DFT results

alpha-Ga₄GeO₈ (space group C2/m, no. 12) by r²SCAN -> explicit (electron-phonon) part of the temperature derivative of the energy gap at 300 K -0.65 meV/K, electron-phonon zero-point renormalization of the band gap (fixed lattice) -522 meV, explicit electron-phonon contribution to the Eg shift at 300 K (zero-point plus thermal) -626 meV
ZnSnSbP (space group Cc) by r²SCAN -> temperature derivative of the energy gap at 300 K -0.29 meV/K, zero-point motion correction to the bandgap -48 meV, ΔEg at 300 K relative to the static-lattice gap -106 meV, temperature-induced bandgap shift from 0 K to 300 K -58 meV, orientationally averaged clamped-ion permittivity 14.00
YAl₇N₈ (space group Cm, no. 8) by r²SCAN -> thermal expansion contribution to the band gap temperature coefficient at 300 K -0.07 meV/K, zero-point lattice expansion (ZPLE) contribution to the band gap ZPR -51 meV, band gap shift at 300 K due to zero-point and thermal lattice expansion -58 meV
MgCdSn2As4 (space group I-4) by r²SCAN -> temperature derivative of the energy gap at 300 K -0.32 meV/K, zero-point motion correction to the bandgap -46 meV, ΔEg at 300 K relative to the static-lattice gap -115 meV, temperature-induced bandgap shift from 0 K to 300 K -69 meV, orientationally averaged clamped-ion permittivity 11.50
MgMoN2 (space group P63/mmc) by r²SCAN -> thermal expansion contribution to the band gap temperature coefficient at 300 K -0.02 meV/K, zero-point lattice expansion (ZPLE) contribution to the band gap ZPR -14 meV, band gap shift at 300 K due to zero-point and thermal lattice expansion -16 meV
MgZn7Se8 (space group F-43m) by r²SCAN -> explicit (electron-phonon) part of the temperature derivative of the energy gap at 300 K -0.34 meV/K, electron-phonon zero-point renormalization of the band gap (fixed lattice) -70 meV, explicit electron-phonon contribution to the Eg shift at 300 K (zero-point plus thermal) -146 meV
AuInSe2 (space group P-421m) by r²SCAN -> explicit (electron-phonon) part of the temperature derivative of the energy gap at 300 K -0.90 meV/K, electron-phonon zero-point renormalization of the band gap (fixed lattice) -78 meV, explicit electron-phonon contribution to the Eg shift at 300 K (zero-point plus thermal) -304 meV
perovskite YScO₃ by r²SCAN -> temperature derivative of the energy gap at 300 K -0.79 meV/K, zero-point motion correction to the bandgap -596 meV, ΔEg at 300 K relative to the static-lattice gap -723 meV, temperature-induced bandgap shift from 0 K to 300 K -127 meV, orientationally averaged clamped-ion permittivity 4.30
CsAgSe₄ (space group P2₁2₁2₁, no. 19) by r²SCAN -> temperature derivative of the energy gap at 300 K -0.95 meV/K, zero-point motion correction to the bandgap -115 meV, ΔEg at 300 K relative to the static-lattice gap -333 meV, temperature-induced bandgap shift from 0 K to 300 K -218 meV, orientationally averaged clamped-ion permittivity 6.40
hexagonal perovskite Ba₅Nb₄O₁₅ by r²SCAN -> temperature derivative of the energy gap at 300 K -0.53 meV/K, zero-point motion correction to the bandgap -527 meV, ΔEg at 300 K relative to the static-lattice gap -599 meV, temperature-induced bandgap shift from 0 K to 300 K -72 meV, orientationally averaged clamped-ion permittivity 4.60
GaAl3O6 (space group R-3) by r²SCAN -> thermal expansion contribution to the band gap temperature coefficient at 300 K -0.23 meV/K, zero-point lattice expansion (ZPLE) contribution to the band gap ZPR -116 meV, band gap shift at 300 K due to zero-point and thermal lattice expansion -148 meV
2H-SiC (space group P6₃mc, no. 186) by r²SCAN -> explicit (electron-phonon) part of the temperature derivative of the energy gap at 300 K -0.20 meV/K, electron-phonon zero-point renormalization of the band gap (fixed lattice) -196 meV, explicit electron-phonon contribution to the Eg shift at 300 K (zero-point plus thermal) -223 meV
Cu₂O (space group Pn3̄m, no. 224) by r²SCAN -> temperature derivative of the energy gap at 300 K -0.26 meV/K, zero-point motion correction to the bandgap -63 meV, ΔEg at 300 K relative to the static-lattice gap -122 meV, temperature-induced bandgap shift from 0 K to 300 K -59 meV, orientationally averaged clamped-ion permittivity 8.30 [expt.: electronic permittivity = 6.46]
Mg₂Mo₃O₈ (space group P6₃mc, no. 186) by r²SCAN -> temperature derivative of the energy gap at 300 K -0.67 meV/K, zero-point motion correction to the bandgap -873 meV, ΔEg at 300 K relative to the static-lattice gap -968 meV, temperature-induced bandgap shift from 0 K to 300 K -95 meV, orientationally averaged clamped-ion permittivity 5.50
zinc-blende MgTe by r²SCAN -> explicit (electron-phonon) part of the temperature derivative of the energy gap at 300 K -0.90 meV/K, electron-phonon zero-point renormalization of the band gap (fixed lattice) -114 meV, explicit electron-phonon contribution to the Eg shift at 300 K (zero-point plus thermal) -324 meV
chalcopyrite CuBSe₂ (space group I4̄2d, no. 122) by r²SCAN -> explicit (electron-phonon) part of the temperature derivative of the energy gap at 300 K -0.16 meV/K, electron-phonon zero-point renormalization of the band gap (fixed lattice) -74 meV, explicit electron-phonon contribution to the Eg shift at 300 K (zero-point plus thermal) -98 meV